Computed values

Task: estimate the r2SCAN result for an O atom (bonded to 3 In and 1 Zn; 3.29 Å from the defect) at an O vacancy (charge +2; the missing O was bonded to 1 In and 3 Zn; nearest metals Zn at 2.3 Å, In at 2.4 Å, Zn at 2.8 Å, Zn at 2.9 Å and Zn at 3.0 Å) in amorphous indium zinc oxide with an atomic In:Zn ratio of 1:2 (remark: not checked against measurements; a learned potential made the glass; without the cell's charged background, about 0.2 eV higher per unit of positive charge; with the core hole its sign may differ).
Answer: O 1s binding energy shift without final-state effects, relative to the O average in the defect-free film 0.00 eV and O 1s binding energy shift in the initial-state approximation, relative to the same atom without the defect 0.10 eV

Task: estimate the LAK on r2SCAN geometries result for an In atom (bonded to 5 O at 2.08 to 2.19 Å) in a-In–Ga–Zn–O with cation ratio In:Ga:Zn = 1:2:1 (quenched, defect-free, sample ID 5) (remark: such values missed their lab check, which had only other elements; a learned potential made the glass).
Answer: ¹¹⁵In nuclear quadrupole coupling constant (C_Q) 270 MHz

Task: estimate the r2SCAN+rVV10 result for the band of the antisymmetric C-H stretch of CH3 bonded to N (the lower in wavenumber of 2 such; 6 modes per cell) at the reacting site after the step Hf-O-H* + Hf(NMe2)4 → Hf-O-Hf(NMe2)3* + HNMe2 (earlier: HfCl4 binds at O-H and loses Cl as HCl, then H2O replaces the grafted group's Cl with OH, releasing HCl (three times)) on α-cristobalite SiO2(101) with 4.9 single silanols per nm² (1.6 nm² cell) (remark: the product may have lower forms).
Answer: average bond length for the stretching mode 1.101 Å and Cartesian spring constant between the bonded atoms along the internuclear axis 27.5 eV/Å²

Q: What does r2SCAN with semicore states give for a Zn atom (bonded to 4 O at 1.94 to 2.24 Å) in amorphous In-Ga-Zn oxide (In:Ga:Zn = 3:2:1) (defect-free, quenched sample 4) (remark: such values missed their lab check; a learned potential made the glass)?
A: The ⁶⁷Zn NMR quadrupolar coupling parameter C_Q is 18.3 MHz.

Task: estimate the PW6B95-D3(BJ)//ωB97X-D3(BJ) result for the oxidative addition Ru(CH$_{2}$CHCHCH$_{2}$)(CO)$_{2}$(g) + CH$_{4}$(g) → RuH(CH$_{2}$CHCHCH$_{2}$)(CH$_{3}$)(CO)$_{2}$(g) (remark: the same calculation in ωB97M-V missed its lab check on transition metals' reaction enthalpies; a species has a lower, rearranged form; the path may end in a higher isomer of the product).
Answer: ΔH of reaction at 298 K 47.7 kJ/mol

Task: estimate the ωB97X-D3(BJ) result for the transition state of the gas-phase oxidative addition IrCp(CO) + HBr → IrHCpBr(CO) (triplet pathway).
Answer: breaking Br–H bond length 1.80 Å, bond order (Mayer) of the Br–H bond undergoing cleavage 0.39, length of the forming Ir–Br bond 3.19 Å, Mayer bond order between the bond-forming Ir and Br atoms 0.23, length of the forming Ir–H bond 1.69 Å and Mayer bond order between the bond-forming Ir and H atoms 0.56

Q: What does LAK on r2SCAN geometries give for an O atom (bonded to 4 Zn; 3.90 Å from the defect) at an O vacancy holding one H (charge -1; as H on metal; the missing O was bonded to 1 Ga and 3 Zn; nearest metals Zn at 1.5 Å, Ga at 1.7 Å, Zn at 2.0 Å, Zn at 2.3 Å and Ga at 3.5 Å) in a-In–Ga–Zn–O with cation ratio In:Ga:Zn = 1:3:6 (remark: such values missed their lab check; a learned potential made the glass; metals trap two of the electrons, and in HSE06 such forms are almost never as stable as charge +1)?
A: The nuclear quadrupole coupling constant C_Q of ¹⁷O is 4.28 MHz.

Task: estimate the r2SCAN ΔSCF on r2SCAN+rVV10 geometries result for a surface Ga atom (bonded to 3 O, and to N of the adsorbate; 0.3 Å below the adsorbate-free surface's top heavy atom) beside reacted SiH(NMe2)3 (split into C4H12N2Si (on Ga and O), H (on Ga) and C2H6N (on Ga)) on bare (010) face of beta-Ga$_{2}$O$_{3}$ (surface coverage 0.73 nm⁻²) (remark: its lab check passed, but had no case like this; the surface is metastable, as it has a lower form; its calibration, in a metal, may not carry over; other products may be lower).
Answer: Ga 2p3/2 core ionization energy (relative to the vacuum level of the surface with no adsorbate, calibrated using one experimental peak) 1123.21 eV

Q: What does r2SCAN give for fcc Cu Σ11 (113)[1$\bar{1}$0] symmetric tilt grain boundary containing Ge solute (solute on the most highly compressed Cu site, 0.85 nm² of boundary per solute atom) (remark: this method missed its lab check)?
A: The impurity segregation energy with respect to the substitutional position in bulk Cu (negative = attractive) is 0.01 eV.

Q: What does r2SCAN on HSE06 geometries give for a substitutional Mg impurity at the Si site complexed with a substitutional Mg impurity at the Si site in 4H-SiC (P6$_{3}$mc) (4H polytype, charge 0, spin 2, on the hexagonal site of Si and the quasi-cubic site of Si, about C1 symmetry, nucleus: Si with 4 C at 1.84 to 1.88 Å, 3.89 Å from the atom with the most spin) (remark: a state with opposed spins is lower; the ground state is unsure)?
A: The spin-up minus spin-down electron count in the atom's Voronoi cell is 0.003 electrons.

Q: What does r2SCAN+rVV10 give for the reaction O-H* + SiI4 → O-SiI3* + HI (first ligand exchange) on α-Al$_{2}$O$_{3}$(0001) bearing 15.3 bridging OH per nm² (hydroxylated) (slab area 1.37 nm² per cell) (remark: not checked against measurements)?
A: The adsorption energy E$_{ads}$ of the reactant (negative = exothermic) is -0.62 eV, the overall reaction energy ΔE (isolated reactants → isolated products) is -0.37 eV, the ΔE$_{rxn}$ (separated reactants → separated products, best site found) is -0.61 eV, the reaction energy from isolated reactants to adsorbed products (before desorption) is -0.80 eV and the energy of desorption of the volatile reaction product is 0.42 eV.

Q: What does r2SCAN+rVV10 give for an O vacancy near the interface of amorphous HfO2 on monolayer WSe2 (6.3 Å into the amorphous HfO2 from interface 1, total charge 0, reaction: among the atoms of the O vacancy + H2, a step that breaks Hf-O, Hf-O, Hf-O and Hf-H and forms Hf-H and Hf-O) (remark: one path at one site in one model; a more direct path may be much lower; the H2 is bound to the site; a doubtful saddle; no saddle lies above both ends; more than one step, with one saddle converged; not checked against measurements)?
A: The E$_{a}$,rev is 1.56 eV.